Computed values

Q: What does r²SCAN0 give for Li₂BaCl₄ [I422, No. 97]?
A: The theoretical band gap is 7.6 eV.

Q: What does r²SCAN give for Rb2PtHg [Fm-3m]?
A: The theoretical band gap is 0.3 eV.

Task: estimate the r²SCAN+rVV10 result for YCuNiS₄ [Fmmm, No. 69].
Answer: theoretical band gap 0.0 eV

Task: estimate the r²SCAN+U result for Ti₂RuO₆ [P4₂/mnm, No. 136].
Answer: theoretical band gap 0.6 eV

Q: What does r²SCAN give for Ga₇B₃ [P-3, No. 147]?
A: The theoretical band gap is 0.0 eV.

Q: What does HSE06 give for Cs₂Pb₅B₄Se₁₂ [P1, No. 1]?
A: The theoretical band gap is 1.8 eV.

Q: What does r²SCAN+U give for LiMn₂FeO₄ [Ama2, No. 40]?
A: The theoretical band gap is 1.7 eV.

Task: estimate the r²SCAN+rVV10 result for GeS₄ [I4₁/amd, No. 141].
Answer: theoretical band gap 0.7 eV

Q: What does r²SCAN give for Rh₃O₅(OH) [Pmn2₁, No. 31]?
A: The theoretical band gap is 0.0 eV.

Q: What does PBEsol give for SrCeBiAuO6 [Pm]?
A: The theoretical band gap is 1.0 eV.

Q: What does r²SCAN+rVV10 give for Ir₂VO₇ [P-1, No. 2]?
A: The theoretical band gap is 0.0 eV.

Task: estimate the GW (G₀W₀@r²SCAN) result for BN [Pbam, No. 55].
Answer: theoretical band gap 7.4 eV
As measured, BN (phase not stated) has a band gap of 6.4 eV (300 K, indirect).